Within r²SCAN molecular dynamics, one impact of a neutral 75 eV Ar atom on bare silicon (100) with p(2×2) dimer buckling (normal impact, in-plane distance from the aim point 1.79 Å for outermost-layer Si and 0.84 Å for Si at depth 1.4 Å, sample at 0 K, depths referenced to the topmost host atom, negative outward) (remark: one trajectory, not a mean) is found to have a projectile kinetic energy at 0.7 fs of 74.99 eV, a projectile kinetic energy at 4.1 fs of 74.89 eV, a projectile kinetic energy at 7.5 fs of 74.42 eV, a projectile kinetic energy at 11 fs of 72.98 eV, a projectile kinetic energy at 14.4 fs of 69.67 eV and a projectile kinetic energy at 18 fs of 63.74 eV.